First-principles data

1. wurtzite ZnO in P63mc, interstitial N, charge +1, spin 1, about Cs symmetry, nucleus: Zn with 4 O at 1.92 to 2.13 Å, 2.85 Å from the atom with the most spin: PBEsol on HSE06 geometries (remark: the isotropic part lacks core polarization) isotropic part of the zinc-67 hyperfine coupling 4.75 MHz, ⁶⁷Zn anisotropic hyperfine constant b (A∥ = a + 2b) 1.31 MHz